First-principles data

## interstitial boron at the (211) twin boundary in C11b WSi2, 1 solute atom per 0.85 nm²
RPBE results
remark: not checked against measurements
E_seg,min (bulk interstitial reference in WSi2, negative = bound): -1.91 eV

## gas-phase dissociative ionization e⁻ + BH2(NMe2) → BH2⁺ + NMe2 + 2 e⁻
B2GP-PLYP-D3(BJ)//ωB97X-D3(BJ) results
remark: not checked against measurements
thermochemical onset at 0 K: 13.81 eV

## N-substituted o-Hf0.5Zr0.5O2 (Pca2₁, polar) with N on 3.12% of anion sites and compensating vacancies on 1.56% of O sites, no applied stress, one SQS realization with cell contents Hf16Zr16O61N2
r²SCAN+rVV10 results
remark: not checked against measurements
arithmetic mean of the Voigt and Reuss bulk moduli: 224 GPa
Hill average of the shear modulus, μ_H: 110 GPa

## a 4-atom Co cluster on Al(111), lowest form found, unreacted with the surface
r²SCAN+rVV10 results
remark: this method missed its lab check; a larger cell may hold a lower, longer shape; rests on an intact structure that is metastable against reacting with the surface
binding energy per atom relative to isolated adatoms (positive = bound): 0.68 eV
detachment energy of one atom to an isolated adatom: 0.97 eV
mean adsorption energy per atom relative to free atoms (positive = exothermic): 3.84 eV
dissociation energy into adsorbed 2-atom and 2-atom clusters: 1.42 eV

## Si (space group Fd-3m), interstitial Fe at the perfect screw dislocation, Burgers vector 1/2⟨110⟩, line along ⟨110⟩, core structure: glide set, reconstructed with a double period, one defect per 15.4 Å of line
r2SCAN results
remark: this method missed its lab check
segregation energy from the bulk (charge state +1) to the dislocation core (charge state 0), Fermi level at mid-gap, sign chosen so that positive means attraction: 0.78 eV
defect–dislocation interaction energy at defect charge q = 0, with attraction counted as positive: 0.54 eV

## Pca2₁ HfO2 with 3.12% Mg on cation sites, compensated by vacancies on 1.56% of O sites, Hf31MgO63 SQS supercell, one configuration, matched to the polar phase's (111) plane at -2% biaxial strain, own lowest-energy orientation
r2SCAN results
remark: not checked against measurements
pseudocubic short-axis length: 4.999 Å
pseudocubic lattice parameter b_pc, with a_pc ≤ b_pc ≤ c_pc: 5.037 Å
longest pseudocubic lattice parameter: 5.194 Å

## amorphous 3:1:2 indium-gallium-zinc oxide, O atom (bonded to 1 Ga and 3 Zn at 1.85 to 2.11 Å), quenched sample no. 6, free of defects
r2SCAN results
remark: such values missed their lab check; a learned potential made the glass
C_Q(¹⁷O): -3.28 MHz
EFG tensor asymmetry: 0.76

## amorphous oxide of indium and antimony, metal atomic ratio 5:1
r2SCAN results
remark: a learned potential made the glass; not checked against measurements
share of linked metal-oxygen polyhedra that share a corner: 70 %
share of linked metal-oxygen polyhedra that share an edge: 29 %
share of linked metal-oxygen polyhedra that share a face: 1 %

## clean Cu(111) surface, surface Cu atom (bonded to 9 Cu, and to 2 Si of the adsorbate; 0.1 Å above the adsorbate-free surface's top heavy atom) beside intact adsorbed Si2H6, adsorbate coverage of 1.14 per nm²
RPBE ΔSCF on r²SCAN+rVV10 geometries results
remark: its lab check passed, but had no case like this; partly dissociated, with a bond stretched by over 18%; at best metastable, as a reacted form is lower
E_B(Cu 2p3/2) (E_F = 0, calibrated to one experimental line): 933.50 eV
E_B(Cu 2p3/2) − E_B(substrate Cu 2p3/2): 0.69 eV

## amorphous InGaZnO4 of low density (5.24 g/cm³), O atom (bonded to 2 In, 1 Ga and 1 Zn; 2.74 Å from the defect) at an O vacancy (charge 0; the missing O was bonded to 2 In and 2 Zn; nearest metals In at 1.8 Å, In at 2.2 Å, Zn at 2.5 Å and Zn at 2.6 Å)
r2SCAN results
remark: such values missed their lab check; a learned potential made the glass
C_Q(¹⁷O): 3.31 MHz
EFG tensor asymmetry: 0.28

## ring-opening step C6(ring, ad) → C6(chain, ad) on the Si-terminated CoSi2(111) slab, chain-C6: a chain of bare carbon atoms, ring-C6: a ring of bare carbon atoms
harmonic transition-state theory on RPBE//rev-vdW-DF2 results
remark: the surface itself rearranges
log10(k_rev/s⁻¹) at 300 °C: -4.1

## Rh (space group Fm-3m), Rh vacancy at the 1/2⟨110⟩ 60° dislocation, Burgers vector 1/2⟨110⟩, line along ⟨110⟩, glide plane (111), one defect per 8.0 Å of line
PBEsol results
core-centre distance of the minimum-energy site: 3.1 Å
ΔV/V (Voronoi) of its most favorable site in the clean core: -2.5 %

## an isolated pair of neutral As and Rb atoms, lowest electronic state found, relative to the separate atoms
scalar-relativistic LDA results
remark: not checked against measurements
interatomic potential at 1.3 Å: 45.00 eV
interatomic potential at 1.4 Å: 29.91 eV
interatomic potential at 1.5 Å: 19.81 eV
interatomic potential at 1.6 Å: 13.05 eV
interatomic potential at 1.8 Å: 5.502 eV
interatomic potential at 2 Å: 2.102 eV

## CCHCH(O)CH2CC* on W(110)
rev-vdW-DF2 results
q_Bader(ads): -3.00 e
work-function difference between the surface with and without the adsorbate, one adsorbate per 1.14 nm²: -0.52 eV
highest harmonic vibrational frequency of the adsorbate: 2998 cm⁻¹

## the aqueous cleavage of the Si-N bond of Si(NHSiH3)(OH)2-NHSiH3 (a cluster model of silicon nitride) by HF, 3 further explicit waters, etchant at 1 mol/L, associative path
LC-ωPBE-D3(BJ)/SMD//B3LYP-D4 results
remark: this method missed its lab check; another path, with a much lower barrier, may be taken instead; ωB97M-V's Si-N barriers are far below those from measured etch rates
free energy of activation ΔG_act (25 °C, max. rise from reactants or any prior minimum): 53.7 kJ/mol
log10(k_Eyring/s⁻¹) per bond at 25 °C with 1 mol/L etchant: 3.4

## elementary step CH3NCH2* + * → CH3N* + CH2* on Al-terminated Al3Ta(110)
harmonic transition-state theory on r²SCAN+rVV10//rev-vdW-DF2 results
remark: the same calculation in rev-vdW-DF2 missed its lab check on barriers
log10 of the forward rate coefficient in s⁻¹ at 200 °C: 3.4
log10 of the forward rate coefficient in s⁻¹ at 300 °C: 5.3
log10 of the forward rate coefficient in s⁻¹ at 400 °C: 6.6
log₁₀(k_−1/s⁻¹), reverse step, per site with θ = 1 for each reacting adsorbate, T = 300 °C: -2.0
log10 of the probability of reaction per surface impingement from the gas at 300 °C: 0.0

## vacant O site in amorphous In–Ga–Zn oxide (In:Ga:Zn = 3:2:1), averaged across samples
DD-PBE0 + transition-state theory with r²SCAN prefactors results
remark: a learned potential made the glass; not checked against measurements
activation energy of the defect diffusion coefficient, charge +2, 100–400 °C: 1.39 eV

## gaseous CH2OH, name: hydroxymethyl radical
ωB97M-V//ωB97X-D3(BJ) results
remark: the ion is at best metastable
proportion of C 2p character in the extra electron's orbital in the optimised anion structure: 76 %
proportion of C 2s character in the extra electron's orbital in the optimised anion structure: 11 %
proportion of O 2p character in the extra electron's orbital in the optimised anion structure: 7 %
contribution from outside the free atoms' occupied shells to the extra electron's orbital in the optimised anion: 5 %
excess-electron orbital RMS radius (optimised anion): 1.5 Å

## wurtzite ZnO with Cd on 25% of the cation sites, stress-free, one quasi-random Zn36Cd12O48 cell, uniform polarization reversal through the layered hexagonal structure
r²SCAN+rVV10 results
mean distance moved by the anions relative to the cations: 1.246 Å
effective charge per anion over the polarization reversal path: -2.00 e

## monoclinic HfO2 (space group P21/c), As migration by the interstitial mechanism, path: the lowest for long-range travel within one plane, charge -1
r2SCAN results
remark: a rival form or path lies close; not checked against measurements
diffusion barrier at -1.5% volume change under isotropic (hydrostatic) strain: 2.082 eV
diffusion barrier at +1.5% volume change under isotropic (hydrostatic) strain: 1.455 eV
migration energy at +2% biaxial strain in the (001) plane: 1.677 eV
E_m under [100] uniaxial stress at -1% strain: 1.904 eV
E_m under [100] uniaxial stress at +1% strain: 1.661 eV

## amorphous In-Ga-Zn oxide (In:Ga:Zn = 3:1:1), O atom (of a hydroxyl; neighbours In at 2.27 Å (which has 6 O), In at 2.28 Å (6 O), In at 2.62 Å (6 O); H at 0.972 Å; 0.97 Å from the defect) at interstitial H (charge +1; as a hydroxyl; nearest metals In at 2.6 Å, In at 2.6 Å, In at 3.0 Å, Ga at 3.2 Å and In at 3.8 Å)
HSE06 on r²SCAN geometries results
remark: such values missed their lab check; a learned potential made the glass
C_Q(¹⁷O): -6.19 MHz
EFG tensor asymmetry: 0.57

## interstitial H in amorphous In-Zn oxide (In:Zn = 1:3), charge +1, as a hydroxyl whose O is bonded to Zn at 2.03 Å, Zn at 2.04 Å, Zn at 2.09 Å, with the next O 1.65 Å from H
r2SCAN results
remark: a learned potential made the glass; this method's wavenumbers just missed their lab check
ν_O-H (harmonic): 2952 cm⁻¹
O–H distance: 1.003 Å
Bader charge on H: 0.60 e

## dissociation of adsorbed CH3CH2OH into adsorbed CH3CH2O and H on Ru(0001) with 1.3 preadsorbed ethylbenzene molecules per nm², 1.59 nm² cell, PhEt: ethylbenzene
RPBE//rev-vdW-DF2 results
remark: not checked against measurements
reaction energy at infinite separation of the adsorbed species: -0.50 eV

## BN dissociation step (BN* → B* + N*) on PtSi(011) with Si termination in the b < a < c setting
harmonic transition-state theory on optB88-vdW//rev-vdW-DF2 results
remark: the same calculation in rev-vdW-DF2 missed its lab check on barriers; the surface itself rearranges; a lower minimum than the products' lies just after the saddle; the barrier may be far too high, as the path may not begin at the reactant's lowest pose
log₁₀(k_−1/s⁻¹), reverse step, per site with θ = 1 for each reacting adsorbate, T = 300 °C: 10.3

## surface reaction H2O(ads) + O(ads) → 2 OH(ads) on Ni/Si-terminated NiSi(111)
optB88-vdW//rev-vdW-DF2 results
remark: not checked against measurements
reaction energy at infinite separation of the adsorbed species: -0.95 eV

## gas-phase ion-pair formation e⁻ + GeMe3(NEt2) → GeMe3⁻ + NEt2⁺ (rearranged) + e⁻
B2GP-PLYP-D3(BJ)//ωB97X-D3(BJ) results
remark: not checked against measurements
thermochemical onset at 0 K: 7.15 eV

## CH3OH* → CH3O* + H* on Al/Sc-terminated Al3Sc(111)
harmonic transition-state theory on rev-vdW-DF2 results
remark: this method missed its lab check on barriers
log10 of the forward rate coefficient in s⁻¹ at 200 °C: 8.6
log10 of the forward rate coefficient in s⁻¹ at 300 °C: 9.4
log10 of the forward rate coefficient in s⁻¹ at 400 °C: 9.9
log₁₀(k_−1/s⁻¹), reverse step, per site with θ = 1 for each reacting adsorbate, T = 300 °C: -1.9
log10 of the probability of reaction per surface impingement from the gas at 300 °C: 0.0

## symmetric Σ59 [11-2] (7-13) tilt grain boundary of fcc-Ir
PBEsol results
remark: the same calculation in r2SCAN missed its lab check
σ_GB (grain boundary energy): 2.097 J m⁻²

## Y/V co-substituted Pca2₁ ZrO2 (Y on 3.12% of cation sites, V on 3.12% of cation sites), no applied stress, one SQS realization with cell contents Zr30YVO64
r²SCAN+rVV10 results
volume per cation site: 34.08 Å3
average anion off-centring along the polar direction, relative to the fluorite sites: 0.263 Å

## GaP (space group #216), slip by 1/2[1-10] on (111), shuffle plane, 3% compression along the slip-plane normal, work done against that constant stress included
r2SCAN results
remark: not checked against measurements
unstable stacking fault energy γ_usf with relaxation only normal to the slip plane: 1606 mJ/m²
u_max/u_slip on the γ-line, with relaxation only perpendicular to the slip plane: 0.5
theoretical shear strength from the maximum slope of the γ-surface slip path, with relaxation only perpendicular to the slip plane: 14.12 GPa

## amorphous SiO2 with 4.1 OH groups/nm², Mo atom (in C8H18MoN2; bonded to 2 N, and to 2 O of the surface) of the adsorbed product of the step O-H* + O-Mo(NtBu)2(NMe2)* → (O)2Mo(NtBu)2* + HNMe2 (earlier: Mo(NtBu)2(NMe2)2 binds at O-H and loses NMe2 as HNMe2), adsorbate coverage of 0.69 per nm²
r²SCAN on r²SCAN+rVV10 geometries results
remark: one small patch, and a learned potential made the glass; the surface is metastable, as it has a lower form; the product may have lower forms
net Bader charge of the molybdenum atom in the ground state: 2.34 e
Bader charge on Mo in the core-hole state, including the charge of the hole: 2.05 e
adsorbate's uptake of Bader electrons in response to core ionisation (overstates the charge transfer): 0.34

## transfer of one I atom from adsorbed Al(Me-amd)I2 to the Al/Co-terminated CoAl(110) surface to give adsorbed Al(Me-amd)I, Me-amd: N,N'-dimethylacetamidinate
harmonic transition-state theory on RPBE//rev-vdW-DF2 results
remark: a bond is so stretched that an adsorbate may be little more than its pieces
log₁₀(k_−1/s⁻¹), reverse step, per site with θ = 1 for each reacting adsorbate, T = 300 °C: 7.4